formula & space group & functional & bulk modulus B$_{0}$ [GPa] \\
\hline
Pt$_{2}$Ga$_{2}$O$_{7}$ & P2/m & r2SCAN & 197 \\